First-principles data

rev-vdW-DF2 run on reaction RuCl2(CO)3* + B* → RuCl(CO)3* + BCl* on Ru(0001) precovered with 23.9 B per nm², 1.59 nm² cell (remark: this method missed its lab check on clean surfaces' barriers; an adsorbed state may be short-lived; the barrier may be too high, as the path starts above the reactants' lowest state; the surface itself rearranges; the layer rearranges into a higher form than its reference, and a lower one may exist; the search may have missed a lower arrangement of the layer) finished: ΔE‡ from the separately adsorbed reactants = 2.10 eV
RPBE//rev-vdW-DF2 run on reaction Rh(cod)(Cp)* + O* → Rh(cyclo[CCHCHCHCH])(cod)* + OH* on Rh(100), cod: 1,5-cyclooctadiene finished: ΔE‡ from the separately adsorbed reactants = 0.92 eV